Calculated properties

ordered GaSb0.5P0.5 (#122) by a search for surface states (r²SCAN+rVV10) (remark: may differ on a face or cut of like energy) => computed reach of empty surface states into the gap 0.33 eV, computed reach of filled surface states into the gap 0.00 eV, computed part of the gap that surface states fill 0.33 eV
B3 aluminum phosphide by a search for surface states (r²SCAN) => computed reach of empty surface states into the gap 0.41 eV, computed reach of filled surface states into the gap 0.00 eV, computed part of the gap that surface states fill 0.41 eV